Simulation summary

Ag15ZnIn4 (P4/mmm) by r2SCAN => reflectance (450 nm) 70 %, reflectance (550 nm) 84 %, reflectance (633 nm) 86 %, reflectance (650 nm) 87 %